{"formula": "Ce2NpZrN6", "sg": "P21/c", "case": "237Np Mössbauer spectrum", "xc": "r²SCAN", "chemical isomer shift of neptunium with respect to NpAl2 [mm/s]": -57}
{"formula": "Mg5NpN5", "sg": "C2/m", "case": "237Np Mössbauer spectrum", "xc": "r²SCAN", "chemical isomer shift of neptunium with respect to NpAl2 [mm/s]": -55}
{"formula": "CdAlNpO6", "sg": "P-31c", "case": "237Np Mössbauer spectrum", "xc": "r²SCAN", "chemical isomer shift of neptunium with respect to NpAl2 [mm/s]": -80, "eQV_zz(Np) [mm/s]": 64.57, "zz component of the Np electric-field-gradient tensor in its principal axis system [×10²¹ V/m²]": 33.0, "EFG asymmetry (Np)": 0.00}
{"formula": "Li2NpSnBr8", "sg": "P-1", "case": "237Np Mössbauer spectrum", "xc": "r²SCAN", "chemical isomer shift of neptunium with respect to NpAl2 [mm/s]": -1}